First-principles data

- AlZn3 [R-3m]: DFT (r2SCAN) (remark: doubtful: the cells may differ in a second way, such as a distortion that only some of them made, so their differences needn't come from the stated change; without LO-TO splitting) maximum zone-center phonon frequency (no LO-TO splitting) 263 cm-1
- Cs2Cd2F4BrCl [I4mm], on the lattice of Rb2Cd2F4BrCl: hybrid DFT (HSE06) theoretical lowest direct bandgap 4.612 eV
- open-framework silicon (Si24), +1.12% shear strain between [010] and [001]: hybrid DFT (HSE06) average nearest-neighbor distance 2.340 Å, smallest first-neighbour distance of silicon 2.334 Å, distance from Si to its farthest first-shell neighbor 2.380 Å
- Y4C3 [I-43d]: DFT (PBEsol) average volume per atom 17 Å³ per atom